Calculated properties

Zn3S2Se (I-4m2), biaxial ε∥ = -0.5%, (001) plane; GLLB-SC; hole conductivity effective mass (directional harmonic mean) 0.378 m0
CuPt-ordered InGaP2 (R3m), +3% biaxial strain in the (0001) plane, other dimensions held; PBEsol; hole conductivity effective mass (directional harmonic mean) 0.195 m0; strain energy 20.60 meV/atom; average of the two in-plane principal stresses (tension taken as positive) 4.604 GPa
Ga3AlAs4 (P3m1); LDA; hole conductivity effective mass (directional harmonic mean) 0.108 m0
LaLuO3 (R-3c), pressure: 16 GPa; PBEsol; hole conductivity effective mass (directional harmonic mean) 0.931 m0
MgSn2GeO4 (Cm); LDA; hole conductivity effective mass (directional harmonic mean) 1.529 m0
Mg2ZnO3 (P-3m1); r2SCAN+D4; hole conductivity effective mass (directional harmonic mean) 1.108 m0
Pb2OBr2 (Cmmm); PBE; hole conductivity effective mass (directional harmonic mean) 0.616 m0
Hf2ZrSiO8 (I-4m2); r²SCAN; hole conductivity effective mass (directional harmonic mean) 2.742 m0
GaAlAs2 (P3m1), pressure: 1.5 GPa; PBE+D4; hole conductivity effective mass (directional harmonic mean) 0.155 m0
vacancy-ordered double perovskite Cs2PbCl6 (Fm-3m), +1.5% uniaxial strain along [111]; PBE (remark: doubtful); hole conductivity effective mass (directional harmonic mean) 2.154 m0
MoSe2, 2D slab; GFN1-xTB (tight binding) (remark: doubtful); hole conductivity effective mass (directional harmonic mean) 1.096 m0
Al3PAsSb (P3m1); SCAN; hole conductivity effective mass (directional harmonic mean) 0.252 m0
Hf2ZrS6, 2D slab, +1.5% in-plane biaxial strain; GLLB-SC; hole conductivity effective mass (directional harmonic mean) 0.310 m0
RbPbI2Br (P4/mmm); r²SCAN; hole conductivity effective mass (directional harmonic mean) 0.140 m0
Ba2TiSnO6 (Amm2), -2% axial strain in the [001] direction; r²SCAN; hole conductivity effective mass (directional harmonic mean) 1.205 m0; strain energy 4.029 meV/atom; axial stress under uniaxial loading (tensile positive) -4.516 GPa
CdZn2S2Se (P3m1), +2.4% biaxial strain in the (0001) plane; mBJ; hole conductivity effective mass (directional harmonic mean) 0.558 m0
Ge4SSe2Te (Pm), -0.75% axial strain in the [010] direction; LDA; hole conductivity effective mass (directional harmonic mean) 0.297 m0
ideal β-cristobalite GeO2; PBE (remark: doubtful); hole conductivity effective mass (directional harmonic mean) 1.855 m0
Bi2GaInS6 (P-6m2), +1.5% uniaxial strain along [0001]; PBEsol (remark: doubtful: the gap is so narrow that the bands may be inverted); hole conductivity effective mass (directional harmonic mean) 0.655 m0
MgZn2Se3 (Imm2), +4.5% axial strain in the [001] direction; GLLB-SC; hole conductivity effective mass (directional harmonic mean) 0.384 m0
MgSnSiO5 (Amm2), +2.4% strain along [001], no Poisson relaxation; PBE (remark: doubtful); hole conductivity effective mass (directional harmonic mean) 2.867 m0
In2YAlN4 (P3m1); PBEsol; hole conductivity effective mass (directional harmonic mean) 0.664 m0
TiPtS4 (P2/m); rev-vdW-DF2; hole conductivity effective mass (directional harmonic mean) 0.487 m0
WMoS4 (P-6m2), biaxial ε∥ = +1%, (0001) plane; PBE+D3(BJ); hole conductivity effective mass (directional harmonic mean) 0.636 m0; strain energy 3.109 meV/atom; average of the two in-plane principal stresses (tension taken as positive) 2.820 GPa
Sc3Y2N5 (I4/mmm); LAK; hole conductivity effective mass (directional harmonic mean) 0.383 m0
In4AsP3 (Cc); PBE (remark: doubtful: the gap is so narrow that the bands may be inverted); hole conductivity effective mass (directional harmonic mean) 0.063 m0
defect chalcopyrite CdIn2Te4, -0.8% axial strain in the [001] direction; PBE; hole conductivity effective mass (directional harmonic mean) 0.197 m0
Zn2SeTe (P3m1); PBEsol; hole conductivity effective mass (directional harmonic mean) 0.205 m0
Nb2O5 (Pmm2), biaxial ε∥ = +4.5%, (001) plane; LDA; hole conductivity effective mass (directional harmonic mean) 1.960 m0
Pb2GeSe3 (P-3m1); PBE (remark: doubtful: the gap is so narrow that the bands may be inverted); hole conductivity effective mass (directional harmonic mean) 0.100 m0
GaAl7P8 (Pm), +2% strain along [010], no Poisson relaxation; r²SCAN; hole conductivity effective mass (directional harmonic mean) 0.447 m0; strain energy 4.110 meV/atom; axial stress under uniaxial loading (tensile positive) 3.160 GPa
GeS, 2D slab, -1.2% in-plane biaxial strain; WC; hole conductivity effective mass (directional harmonic mean) 0.158 m0